Calculated properties

With r2SCAN+D3(BJ), we obtain for a (1 0 0)-oriented RbLiZnO2 surface (space group C2/m) (14.3 Å film) a surface energy of 0.83 J/m2. With rev-vdW-DF2, we obtain for a (1 0 0)-oriented CaCuPtGe2 surface (space group I-4m2) (4.2 Å film) (remark: doubtful: it includes the strain energy of another functional's geometry) a surface energy of 0.97 J/m2. Calculations on the (100) surface of BaMgBiF (space group P4/nmm) (7.0 Å film) with HSE06 hybrid DFT yield a surface energy of 0.60 J/m2. Calculations on a (1 1 0)-oriented B2 ScZn surface (7.0 Å film) with r2SCAN meta-GGA yield a surface energy of 1.44 J/m2. Calculations on a (1 0 0)-oriented FePtNi2 surface (space group I4/mmm) (5.5 Å film) with HSE06 hybrid DFT (remark: doubtful: it includes the strain energy of another functional's geometry) yield a surface energy of 1.96 J/m2. Calculations on a (1 1 0)-oriented HfPdZn2 surface (space group F-43m) (6.7 Å film) with SevenNet-0 (machine-learned potential) yield a surface energy of 1.20 J/m2. With r2SCAN+rVV10, we obtain for a (0001)-oriented BaMg3 surface (space group P63/mmc) (8.0 Å film) (remark: doubtful: the cell, or its vacuum, may be too small for this result) a surface energy of 0.58 J/m2. With HSE06 hybrid DFT, we obtain for a (10-10)-oriented LaRhSn surface (space group P-62m) (19.3 Å film) (remark: doubtful: it includes the strain energy of another functional's geometry) a surface energy of 1.09 J/m2. Calculations on a (10-10)-oriented Cu11Al surface (space group P-62m) (7.6 Å film) with HSEsol (remark: doubtful: it includes the strain energy of another functional's geometry) yield a surface energy of 1.79 J/m2. With DFT-LDA, we obtain for a (0 0 1)-oriented TaTi4C5 surface (space group I4/m) (8.7 Å film) (remark: doubtful: it includes the strain energy of another functional's geometry) a surface energy of 2.18 J/m2. Calculations on a (1 0 0)-oriented Ag2SiSe3 surface (space group Cmc21) (6.0 Å film) with DFT (PBEsol) yield a surface energy of 0.17 J/m2. With r2SCAN+D3(BJ)-ATM+SOC, we obtain for a (0 1 0)-oriented ordered In0.5Al0.5P0.25Sb0.75 surface (space group Cm) (4.4 Å film) (remark: doubtful: it includes the strain energy of another functional's geometry) a surface energy of 0.56 J/m2. Calculations on a (11-20)-oriented HfCuZn surface (space group P-6m2) (6.4 Å film) with r2SCAN meta-GGA yield a surface energy of 1.95 J/m2. Calculations on a (11-20)-oriented Ba2IrNiZn6 surface (space group R-3m) (13.2 Å film) with r2SCAN+rVV10 yield a surface energy of 1.15 J/m2. With DFT (PBEsol), we obtain for a (10-10)-oriented BaCa6 surface (space group R-3) (9.5 Å film) a surface energy of 0.51 J/m2. Calculations on a (1 0 0)-oriented Sc4FeCo3 surface (space group I4/mmm) (4.3 Å film) with PBEsol+SOC (remark: doubtful: it includes the strain energy of another functional's geometry) yield a surface energy of 1.73 J/m2.